Computed values

Fe₂Si in P3̄m1, -1.6% axial strain in the [0001] direction
functional: PBEsol+DMFT
largest long-lived d-shell local moment in the paramagnetic state: 2.292 μ_B
largest instantaneous d-shell moment m_inst: 2.566 μ_B

RuZrSi in P6̄2m
functional: PBEsol+DMFT
largest long-lived d-shell local moment in the paramagnetic state: 0.066 μ_B
largest instantaneous d-shell moment m_inst: 1.482 μ_B
ratio of the quasiparticle effective mass to the band mass: 1.081